First-principles data

Compound  Symmetry  System  Method  Result  expt.
BaSi₂P₂ON₆  Pmn2₁  -  HSE  calculated smallest valence-to-conduction band separation at the same k-point 6.05 eV  -
BaHBr  P4/nmm  -  r²SCAN+rVV10  density 4.85 g/cm3; formation energy with respect to competing phases -50 meV per atom; cohesive energy per atom 3.71 eV atom⁻¹  density = 4.69 g/cm³ (PbFCl type)
Ba4Ge4H  P21/m  (001) surface  r²SCAN+rVV10  E_surf 0.37 J/m²  -
ScTaN₂  P6₃/mmc  -  r²SCAN  elongation ratio of the Wulff shape 1.16; ECS flatness 1; weighted surface energy of the Wulff shape 2.59 J/m²; formation energy of a 5-nanometer particle -1.644 eV atom⁻¹; sphericity (Wulff construction) 0.93  -